DFT results

* ordered Ta$_{0.75}$Nb$_{0.25}$C (space group Pm-3m): r2SCAN meta-GGA formation enthalpy -0.72 eV/atom
* C3 Pb1 Si2 (space group P3m1): DFT (PBE) formation enthalpy 0.54 eV/atom